Simulation summary

CaTiIrGa (F-43m)
functional: AM05
remark: doubtful
mean electron mass: 0.98 electron masses

CaF₁₂Sb₂ (P1̄)
functional: MS1
mean electron mass: 0.93 electron masses

CsF₆MgMnRb (Pmmm)
functional: mBEEF
remark: doubtful
mean electron mass: 4.14 electron masses

O₆Ta₂V (C2/m)
functional: r2SCAN+rVV10
remark: doubtful
mean electron mass: 1.52 electron masses

Br₅Cs₂Ni (I4mm)
functional: vdW-DF-C09
mean electron mass: 1.45 electron masses

Cu₂MgSSiTe₃ (Cm)
functional: DFT-PBEsol
mean electron mass: 0.15 electron masses

MgSe₂Zn (Cmmm)
functional: DFT (LDA)
mean electron mass: 0.14 electron masses

O₅SbTa (Pmc2₁)
functional: DFT-PBEsol
mean electron mass: 0.47 electron masses

Bi2O2ClBr (P4mm)
functional: r2SCAN+rVV10
mean electron mass: 0.37 electron masses

Br₂O₄Pb₂SnTe (Amm2)
functional: MS2
mean electron mass: 0.32 electron masses

Mg₅S₂Se₂Te (Cm)
functional: DFT-r2SCAN
remark: doubtful
mean electron mass: 0.31 electron masses

HfI₂Se₂ (P1̄)
functional: rev-vdW-DF2
remark: doubtful
mean electron mass: 1.25 electron masses

Al₂Ba₂CaP₄ (C2/m)
functional: TASK
mean electron mass: 0.36 electron masses

Al₃As₂PS₃Zn₃ (Cm)
functional: mTASK
mean electron mass: 0.26 electron masses

PtSbAs (P213)
functional: N12-SX
mean electron mass: 0.13 electron masses

Al₄AsBiP₂ (I4̄)
functional: PBEsol+D3(BJ)
mean electron mass: 0.24 electron masses

Fr2SbAs2 (C2/m)
functional: LAK
mean electron mass: 0.48 electron masses

Cs₂S₄SrZn₂ (C2/m)
functional: HISS
mean electron mass: 0.30 electron masses

Ca2Zn2AsPH2 (Cm)
functional: DFT-r2SCAN
remark: doubtful
mean electron mass: 0.41 electron masses

S₄TeZr (P2/m), 2D sheet, 2L
functional: EV93
remark: doubtful
mean electron mass: 0.60 electron masses

Al₄GaN₅ (Immm)
functional: DFT-r2SCAN
mean electron mass: 0.55 electron masses

YZnPS (R-3m), sheet, 1 layer
functional: HSE06+D3
mean electron mass: 0.28 electron masses

Fe4TeSe3S4 (Cm)
functional: mBEEF
mean electron mass: 1.57 electron masses

AsNa₆PS₈ (Pm)
functional: DFT-PBEsol
remark: doubtful
mean electron mass: 1.85 electron masses